Computed values

When a Cl atom (in C2H5Cl3W; bonded to W; accepting an H bond from O; one of 3 alike) of the adsorbed product of the step O-WCl4* + BEt3 → O-WEtCl3* + BEt2Cl (earlier: WCl5 binds at O-H and loses Cl as HCl) on OH-terminated α-cristobalite SiO₂(101) bearing 4.9 single Si–OH groups per square nanometer (surface coverage 0.61 nm⁻²) is calculated with r2SCAN ΔSCF on r2SCAN+rVV10 geometries (remark: not checked against measurements; the product may have lower forms), the Cl 2p3/2 core-level shift (CLS) from the line of Cl bound to H in gas-phase HCl is -2.61 eV, the initial-state contribution to the Cl 2p3/2 core-level shift relative to Cl bonded to H in gas-phase HCl is -0.21 eV and the Cl 2p3/2 BE shift due to final-state effects, referenced to Cl bound to H in HCl vapor is -2.40 eV.
We ran r2SCAN + one-dimensional multiphonon theory with HSE06 coupling on a pair made of Hf-site W and an O vacancy defect (WHf–VO) in m-hafnium(IV) oxide (oxygen site having 3 hafnium neighbours, mean distance 2.08 Å, excess of spin-up over spin-down worth 2 μB at charge -2 and 1 μB at charge -3) (remark: the spin is unsure; other routes probably dominate; such values missed their lab check badly, and real capture can be far faster) and found that its σn (direct multiphonon, 300 K, q = -2) is 4.3e-21 cm².
We ran transition-state theory on HSE06-D3(BJ)//r2SCAN+rVV10 on the reaction Si3H8(g) → SiH(SiH3)2* + H* (dissociative adsorption) at two neighbouring atoms of a step's edge (bare Si and bare Si) on otherwise H-covered Si(001)-2×1 with unrebonded SB steps (4.73 nm² cell) (remark: r2SCAN+rVV10 missed its lab check on barriers; a spin crossing wasn't calculated; its electronic state is in doubt) and found that its lg(r/s⁻¹) per free surface site, gas → TS, 1 Torr, 400 °C is 3.1, its lg(r/s⁻¹) per free surface site, gas → TS, 1 Torr, 600 °C is 2.9, its lg(r/s⁻¹) per free surface site, gas → TS, 1 Torr, 800 °C is 2.9, its lg(r/s⁻¹) per free surface site, gas → TS, 1 Torr, 1000 °C is 2.8, its log10 k_ads→TS (k in s⁻¹) at 400 °C is 9.5 and its log10 k_ads→TS (k in s⁻¹) at 600 °C is 10.3.
When the band of the bend of OH bonded to two Al (the higher in wavenumber of 2 such; 5 modes per cell) at the reacting site before the step O-H* + RuCp2 → O-Ru(C5H5)* + CpH on (0001)-oriented α-Al₂O₃ with a hydroxylated surface (15.3 bridging OH sites/nm²) (cell covering 1.4 square nanometres) is calculated with r2SCAN+rVV10 (remark: such values missed their lab check in r2SCAN+rVV10), the lowest harmonic frequency in the band is 901 cm⁻¹ and the harmonic wavenumber of the highest mode in the band is 963 cm⁻¹.
We ran r2SCAN+rVV10 on a single Cr adatom at a B step (with a triangular microfacet) of Cu(111) and found that its relative energy of the lower-edge step site (terrace = 0) is -0.643 eV.
When the reaction Rh(CH₂CHCH₂)(CO)₂* + O* → Rh(CO)₂* + CH₂CHCH₂O* on Rh(111) precovered with 7.9 O per nm² (1.01 nm² of surface per periodic cell) is calculated with harmonic transition-state theory on rev-vdW-DF2 (remark: this method missed its lab check on clean surfaces' barriers; the layer rearranges into a higher form than its reference, and a lower one may exist; the barrier may be too high, as the path starts above the reactants' lowest state; the search may have missed a lower arrangement of the layer; the barrier may be too low, as DFT didn't follow the whole path; DFT didn't follow the whole path; may be too fast, as any rise to the separated fragments isn't counted), the common logarithm of the rate constant of the forward reaction in s⁻¹ per site, at 200 °C and unit coverages is -9.9, the common logarithm of the rate constant of the forward reaction in s⁻¹ per site, at 300 °C and unit coverages is -5.7 and the common logarithm of the rate constant of the forward reaction in s⁻¹ per site, at 400 °C and unit coverages is -2.6.